DFT results

Compound & Symmetry & Case & Method & Heat of solution of Al [eV] & Heat of solution of Al at saturation [eV] & Change of volume by one atom of Al [Å³] \\
\hline
MgSi & P2$_1$/m, No. 11 & single aluminum impurity atom & DFT-r2SCAN & 0.32 & 0.32 & 4.6 \\
Co$_2$FeB & Pnma, No. 62 & single aluminum impurity atom & DFT-r2SCAN & -0.73 & 0.43 & 0.8 \\
FeB-type HfSi & Pnma & dilute Al solute & DFT-r2SCAN & -0.27 & 0.11 & 3.9 \\
beta-ditantalum nitride & - & single aluminum impurity atom & DFT-r2SCAN & 1.01 & 1.74 & -2.0 \\